clean m-ZrO₂(-111), surface Zr atom (bonded to 6 O, and to S of the adsorbate; 1.1 Å below the adsorbate-free surface's top heavy atom) beside intact adsorbed MeSH, coverage = 0.75/nm2; r²SCAN ΔSCF on r²SCAN+rVV10 geometries (remark: its lab check passed, but had no case like this; at best metastable, as a reacted form is lower; less sure for a transition metal in a compound); core-level Zr 3d5/2 binding-energy shift (relative to the substrate's own line): 0.08 eV; initial-state part of the Zr 3d5/2 shift (relative to the substrate's own line): 0.11 eV; final-state (screening) part of the Zr 3d5/2 shift (relative to the substrate's own line): -0.03 eV